First-principles data

Compound & Space group & Case & Functional & Mean in-plane true stress σ∥ (biaxial ε = 12%) [GPa] \\
\hline
TaAl3 & I4/mmm & D022 structure, in biaxial tension in (110), equal strains in the plane, free along its normal & r2SCAN meta-GGA & 23.8 \\